## Si vacancy with added 2 H near the interface of pseudomorphic Si0.75Ge0.25 on Si(001), 3.4 Å into the Si from interface 1
r²SCAN results
remark: one site in one model; a nearby site is lower; a lower state of another sort isn't counted; not checked against measurements
binding energy (positive if bound) relative to 2 separate atoms of interstitial H 6.8 Å into the Si (Fermi level at the VBM of Si0.75Ge0.25): 4.15 eV